compound	space group	method	result
YSn<sub>2</sub>TaO<sub>6</sub>	Fm-3m, No. 225	r2SCAN	effective hole mass m<sub>h</sub>* along the direction of largest mass 0.49 m₀; separation ΔE between the top valence band and the next lower band at the hole band edge 0.40 eV; smallest splitting between the lowest and next conduction bands near the conduction band minimum 1.61 eV; smallest energy separation to the next band among states near the valence band maximum 0.30 eV
Ca<sub>2</sub>MgWO<sub>6</sub>	R-3, No. 148	HSE06	calculated E<sub>g</sub>^dir 4.88 eV
CsCl-type VMn	-	r2SCAN	calculated energy gap 0.00 eV
β-GaS	-	vdW-DF-cx	magnetic moment 0.00 Bohr magnetons per atom